When a two-dimensional crystal of monoclinic Cl3 Y1 in C2/m (1 monolayer) is calculated with HSE06@PBE, the calculated minimum direct band gap is 6.639 eV.
We ran MACE-MPA-0+D3(BJ) (machine-learned potential) on rhombohedral Al1 Bi1 La1 O6 Sc1 in R3 and found that its C44 is 79.71 GPa, its maximum zone-centre phonon frequency ω_max of the modelled cell is 698.6 cm^-1, its ν_H is 0.270, its longitudinal sound speed in the polycrystalline material is 5.974 km/s, its polycrystalline shear wave velocity is 3.355 km/s and its Debye temperature from elastic constants is 482.4 K.
When a (001)-oriented ScAlO3 perovskite surface (thickness t = 5.0 Å) is calculated with DFT-PBE, the E_vac − E_VBM is 5.98 eV.
When a (110)-oriented zinc-blende InN surface (thickness t = 10.7 Å) is calculated with RPBE (remark: doubtful: it includes the strain energy of another functional's geometry), the E_surf is 1.11 J/m^2.
When Hf substituting for Ta in Ta2NbAl9 in Fmmm (1 in 6) is calculated with DFT-PBE, the a is 5.465 angstrom, the unit-cell edge length b is 8.628 angstrom, the c lattice constant is 16.39 angstrom, the average distance from the impurity site to the 12 nearest atoms is 2.857 angstrom and the change in cell volume per atom is 0.919 %.
When NaAg3F4 in Pm-3m is calculated with DFT-PBEsol, the calculated density is 6.110 g/cm^3, the average nearest-neighbour interatomic distance is 2.430 angstrom, the a is 4.861 angstrom, the average bond length from Ag to its 6 closest atoms is 2.430 angstrom and the average bond length from Na to its 6 closest atoms is 2.430 angstrom.
We ran PBE+D3(BJ) on Bi substituting for S (next to 3 Mo) in NbMoS4 in P-6m2 (6.25% Bi) and found that its electronic DOS in a window of about ±0.4 eV centered on the Fermi energy is 0.477 states/eV per atom.
When a two-dimensional crystal of monoclinic As1 O4 Sb1 in P2_1/m (1 monolayer) is calculated with HSE06@PBE, the E_vac − E_CBM is 2.40 eV.
When a neutral oxygen vacancy defect (site 6 of 8) in triclinic O2 Si1 in P1 (24-atom supercell, Si-rich conditions) is calculated with DFT-PBEsol, the E_form is 1.03 eV.
We ran DFT (LDA) on a two-dimensional crystal of trigonal Se1 Te1 W1 in P-3m1 (2L) and found that its calculated minimum direct band gap is 1.251 eV.
We ran DFT-PBE on a (110)-oriented tetragonal Cl3 H1 Rb4 surface in P4/mmm (thickness t = 16.2 Å) and found that its E_vac − E_CBM is 0.84 eV.
We ran DFT-HSE06 on a sheet of GeCrTe3 and found that its calculated largest spacing between adjacent energy levels near the Fermi level is 1.186 eV, its calculated ε(lowest unoccupied) − ε(highest occupied) is 1.186 eV and its largest single-site spin moment (m_max) is 3.446 Bohr magnetons.
We ran PET-OMat-S (machine-learned potential) on cubic Bi4 Pt4 Sc3 Y1 in P-43m and found that its polycrystalline shear wave velocity is 2.047 km/s and its Debye temperature from elastic constants is 235.9 K.
When orthorhombic Al1 Cu12 Ni1 Ti2 in Fmm2 is calculated with DFT-PBEsol, the ΔE_f is -0.06 eV per atom.
We ran DFT-PBEsol on a (110)-oriented B1 ZnO surface (thickness t = 15.1 Å) and found that its E_surf is 1.62 J/m^2.
When L12 FePd3 is calculated with DFT-PBE, the electronic DOS in a window of about ±0.4 eV centered on the Fermi energy is 1.034 states/eV per atom, the degree of spin polarisation around E_F is -46.49 % and the largest single-site spin moment (m_max) is 3.293 Bohr magnetons. Experiment gives it an ordered moment of 2.7 μB (Cu3Au type, for Fe).
When a (010)-oriented orthorhombic Co1 Fe3 surface in Cmmm (thickness t = 4.0 Å) is calculated with DFT-PBEsol, the electronic DOS in a window of about ±0.2 eV centered on the Fermi energy is 1.027 states/eV per atom, the degree of spin polarisation around E_F is -55.31 % and the largest single-site spin moment (m_max) is 2.735 Bohr magnetons.
When the (110) surface of MnFePtNi in P4mm (11.4 Å film) is calculated with DFT-PBEsol, the E_surf is 2.31 J/m^2.
When monoclinic Hf1 N6 Ti1 Zr4 in Cm is calculated with DFT-PBE, the ΔE_f is -1.64 eV per atom.
We ran DFT (LDA) on a (0001)-oriented trigonal Al1 Co1 W1 surface in P3_112 (thickness t = 4.3 Å) and found that its electronic DOS in a window of about ±0.2 eV centered on the Fermi energy is 0.691 states/eV per atom.
When a neutral gallium vacancy defect (next to 1 P and 3 Sb) in trigonal Ga2 P1 Sb1 in P3m1 (simulation box of 36 atoms) is calculated with DFT-PBEsol, the average displacement of first-nearest-neighbor atoms away from the defect site is -0.388 angstrom and the max. displacement of host atoms is 0.452 angstrom.
When a (110)-oriented CsCl-type CoAl surface (thickness t = 8.0 Å) is calculated with DFT-PBEsol, the E_vac − E_F is 4.95 eV.
When antimony substituting for selenium in tetragonal Fe2 S1 Se1 in P4/nmm (12.5% Sb doping, +1.5% biaxial strain in the (001) plane) is calculated with DFT-PBE (remark: doubtful), the electronic DOS in a window of about ±0.4 eV centered on the Fermi energy is 0.745 states/eV per atom.
We ran DFT-r2SCAN on Zn substituting for Au in B2 MgAu in Pm-3m (1 in 16) (remark: doubtful) and found that its substitutional energy is 0.97 eV.